DFT results

hydrogen-terminated silicon (111) with one hydrogen atom on every surface atom, band of the Si-H stretch of SiH bonded to three Si (5 modes per cell) at the reacting site before the step Si-H* + Hf(NEtMe)4 → Si-Hf(NEtMe)3* + HNEtMe, computational cell 1.2 nm² in area | r²SCAN+rVV10 | mean harmonic wavenumber weighted by IR intensity 2149 cm⁻¹ | anharmonic wavenumber ν̃_anh (Morse approximation) 2068 cm⁻¹ | vibrational wavenumber in the harmonic approximation with hydrogen exchanged for deuterium 1546 cm⁻¹
amorphous SiO2 with 4.1 OH per nm², band of the O-H stretch of OH bonded to Si (one mode per cell) at the reacting site after the step O-H* + (O)2HfCl2* → (O)3HfCl* + HCl (earlier: HfCl4 binds at O-H and loses Cl as HCl, then the grafted group loses Cl as HCl to another O-H), 1.5 nm² cell | r²SCAN+rVV10 (remark: such values missed their lab check in r2SCAN+rVV10; one small patch, and a learned potential made the glass; the product may have lower forms) | vibrational frequency in the harmonic approximation 3852 cm⁻¹ | anharmonic wavenumber ν̃_anh (Morse approximation) 3668 cm⁻¹ | vibrational wavenumber in the harmonic approximation with hydrogen exchanged for deuterium 2805 cm⁻¹
amorphous Ta2O5 with 4.7 OH/nm², band of the O-H stretch of OH bonded to Ta (3 modes per cell), computational cell 1.3 nm² in area | GGA-PBEsol (remark: such values missed their lab check in r2SCAN+rVV10; one small patch, and a learned potential made the glass) | mean harmonic wavenumber weighted by IR intensity 3735 cm⁻¹
β-Si3N4(0001) with 6.0 NH2 and 6.0 NH per nm², band of the antisymmetric C-H stretch of CH3 bonded to Si (4 modes per cell) at the reacting site after the step N-H* + SiMe2(NMe2)2 → N-SiMe2(NMe2)* + HNMe2, 1.5 nm² cell | r²SCAN+rVV10 (remark: such values missed their lab check in r2SCAN+rVV10; the product may have lower forms) | mean harmonic wavenumber weighted by IR intensity 3084 cm⁻¹ | anharmonic wavenumber ν̃_anh (Morse approximation) 2956 cm⁻¹ | vibrational wavenumber in the harmonic approximation with hydrogen exchanged for deuterium 2281 cm⁻¹
HfO2(-111) (monoclinic, hydroxylated, terminal OH 2.3/nm², bridging OH 2.3/nm²), band of the O-H stretch of hydrogen-bonded OH bonded to two Hf (the higher in wavenumber of 2 such; one mode per cell) at the reacting site after the step O-H* + Hf(OMe)4 → O-Hf(OMe)3* + MeOH, computational cell 1.3 nm² in area | GGA-PBEsol (remark: such values missed their lab check in r2SCAN+rVV10; the product may have lower forms) | vibrational frequency in the harmonic approximation 3221 cm⁻¹
InGaZnO4 (P2/m), N on O's site next to Zn on Ga's site, Ga and Zn ordered in rows, charge +3, C1 symmetry, local vibrational mode: the 2nd highest of 3, an asymmetric O-N-O stretch | HSE06 at r²SCAN's lattice (remark: its lab check passed, but had no case like this) | vibrational frequency in the harmonic approximation 1031 cm⁻¹
4H-SiC, nitrogen interstitial (N_i), 4H polytype, charge 0, Cs symmetry, local vibrational mode: the 2nd highest of 4, mostly of atoms other than the defect's N | HSE06 at r²SCAN's lattice | vibrational frequency in the harmonic approximation 1057 cm⁻¹
alpha-Al2O3 (R-3c), C on Al's site next to Si on Al's site, charge +2, C3 symmetry, local vibrational mode: the highest of 2, 2-fold degenerate | HSE06 at r²SCAN's lattice (remark: its lab check passed, but had no case like this) | harmonic vibrational frequency (80-site supercell, single k-point) 1436 cm⁻¹
gaseous SiHFCl⁻, singlet, anion of: chlorofluorosilyl radical | ωB97X-D3(BJ) | ω_1 (harmonic, 6 modes in ascending order) 216 cm⁻¹ | ω_2 (harmonic, 6 modes in ascending order) 380 cm⁻¹ | ω_3 (harmonic, 6 modes in ascending order) 705 cm⁻¹ | ω_4 (harmonic, 6 modes in ascending order) 750 cm⁻¹ | ω_5 (harmonic, 6 modes in ascending order) 836 cm⁻¹ | ω_6 (harmonic, 6 modes in ascending order) 1886 cm⁻¹
AlN(0001) with a full mixed monolayer on the first-layer Al atoms (75% NH2, 25% NH3), band of the scissor of NH2 bonded to Al (the lower in wavenumber of 2 such; 6 modes per cell), computational cell 1.0 nm² in area | r²SCAN+rVV10 (remark: the slab has an unscreened polarization field) | mean harmonic wavenumber weighted by IR intensity 1504 cm⁻¹ | vibrational wavenumber in the harmonic approximation with hydrogen exchanged for deuterium 1115 cm⁻¹
gaseous AsOBr, name: bromooxoarsenic | ωB97X-D3(BJ) | ω_1 (harmonic, 3 modes in ascending order) 222 cm⁻¹ | ω_2 (harmonic, 3 modes in ascending order) 315 cm⁻¹ | ω_3 (harmonic, 3 modes in ascending order) 1072 cm⁻¹
wurtzite ZnO (P63mc), Sn on Zn's site next to interstitial H, charge +1, Cs symmetry, local vibrational mode: the 2nd highest of 4, a bend or wag of H across its bond to O | RPBE at r²SCAN's lattice | vibrational frequency in the harmonic approximation 877 cm⁻¹
cubic Y2O3, silicon replacing yttrium (Si_Y), charge -1, C1 symmetry, local vibrational mode: the 3rd highest of 3 | RPBE at r²SCAN's lattice (remark: its lab check passed, but had no case like this) | vibrational frequency in the harmonic approximation 686 cm⁻¹
BN (F-43m), interstitial N, charge -1, D2d symmetry, local vibrational mode: the 2nd highest of 2, degenerate | r²SCAN | vibrational frequency in the harmonic approximation 1520 cm⁻¹ | localised-mode wavenumber in the harmonic approximation for ¹⁵N rather than ¹⁴N on the defect's N site 1494 cm⁻¹
H-covered In0.5Ga0.5P(001)-2×2, band of the rock of PH2 bonded to P (one mode per cell) at the reacting site after the step PH3(g) + H* → PH2* + H2(g) (at a surface P atom; with one H on each dimer), computational cell 1.3 nm² in area | r²SCAN+rVV10 (remark: the product may have lower forms) | vibrational frequency in the harmonic approximation 747 cm⁻¹ | vibrational wavenumber in the harmonic approximation with hydrogen exchanged for deuterium 544 cm⁻¹
monoclinic Ga2O3, hafnium–nitrogen defect pair (Hf_Ga–N_O), charge 0, at a 4-fold site of O and a 6-fold site of Ga, C1 symmetry, local vibrational mode: the only one, mainly a stretch of Ga-N | HSE06 at r²SCAN's lattice (remark: its lab check passed, but had no case like this; may lie within the host's longitudinal optical band) | vibrational frequency in the harmonic approximation 838 cm⁻¹